Within ωB97X-D3(BJ), the gas-phase reaction between SnCl$_4$ and SiHCl yielding the insertion product Sn(SiHCl$_2$)Cl$_3$ is found to have a net atomic charge of Sn in the product from Hirshfeld population analysis of 0.43 e and a net atomic charge of Si in the product from Hirshfeld population analysis of 0.28 e.